Ir3Pd5 (P4/mmm) | PBEsol | ΔH_f: 0.14 eV per atom
V₅Ru₂Fe (No. 139) | r2SCAN | ΔH_f: -0.24 eV per atom
Co₄Fe₃Pd (No. 187) | PBEsol+DMFT | calculated energy band gap: 0.00 eV
MgAlB₄ (No. 191) | LDA (remark: doubtful: it includes the strain energy of another functional's geometry) | ΔH_f: -0.18 eV per atom
Hf₃Ta₂N₅ (No. 12), ε_biax = +1.2% in the (001) plane | r2SCAN | atomic volume: 11.4 Å3/atom
PbPr₂Sc₂O₇ (No. 139), at 4 gigapascals | PET-OMat-S (machine-learned potential) | atomic volume: 14.0 Å3/atom
Na₂AuGaF₆ (No. 12), ε_biax = +0.5% in the (100) plane | PBEsol (remark: doubtful) | directional harmonic mean hole mass ⟨1/m_h*⟩⁻¹: 4.891 m_e
PdPt₂Ni₈ (No. 12) | SevenNet-0 (machine-learned potential) | ΔH_f: 0.00 eV per atom
CSe₂ (No. 60) | HSE06 | calculated energy band gap: 2.74 eV
HgGa₄As₄Se (No. 160) | HSE06 | atomic volume: 24.0 Å3/atom
Cs2Cu2ZrTe4 (P1) | r2SCAN | total energy minus that of the C222 configuration in which 100% of pairs are unlike: 107.4 meV per atom
Y₃Pt₂Ag₃ (No. 189) | HSE06 | mean density of states in a window of roughly ±0.2 eV centred on E_F: 0.543 states/eV per atom
ZrPt6Ag (P4/mmm), +2.4% biaxial strain in the (001) plane, other dimensions held | SCAN | calculated energy band gap: 0.00 eV
La₄Pd₃Rh (No. 2), under biaxial strain of +2% in the (001) plane, other dimensions fixed | HSE06 | calculated energy band gap: 0.00 eV
Eu₃Pt₄Al₄ (No. 63) | PBE+U | maximum atom-resolved spin moment: 6.750 μ_B
KHCl₂ (No. 166) | AM05 (remark: without LO-TO splitting) | highest-frequency Γ mode without LO–TO splitting: 967 cm⁻¹
RuCo4Ni3 (Pmm2) | PBEsol | ΔH_f: 0.07 eV per atom
InGaP2 (P3m1), +1.5% biaxial strain in the (0001) plane | PET-OMat-S (machine-learned potential) | E_strain: 4.678 meV per atom | direction-averaged in-plane stress σ_ip (positive for tension): 2.072 GPa
BaAg2GeS3Se (P21) | r2SCAN | directional harmonic mean hole mass ⟨1/m_h*⟩⁻¹: 0.455 m_e
Ca₅Pt₂Sn (No. 140) | r2SCAN | mean density of states in a window of roughly ±0.4 eV centred on E_F: 0.492 states/eV per atom | G_H: 20.78 GPa | aggregate Young's modulus Y (VRH): 53.72 GPa | elastic stiffness constant C11: 68.69 GPa | elastic stiffness constant C12: 39.08 GPa | elastic stiffness constant C13: 30.43 GPa
Ti₂W₂Co₂NiPt (No. 65), ε_biax = +1% in the (001) plane | LDA | mean density of states in a window of roughly ±0.2 eV centred on E_F: 0.960 states/eV per atom
S (No. 154) | r²SCAN+D3(BJ) | calculated E_g (direct): 2.406 eV
Bi₂Sb₂STe₅ (No. 160), uniaxial [112̄0] strain of -1% | rev-vdW-DF2 | E_strain: 0.508 meV per atom | tension-positive uniaxial stress: -0.507 GPa
Fe3Co3Ni (I4mm), -2.4% biaxial strain in the (110) plane | PBEsol+DMFT | largest lasting magnetic moment of any d shell in the paramagnetic regime: 2.091 μ_B | max. d-shell μ_inst: 2.526 μ_B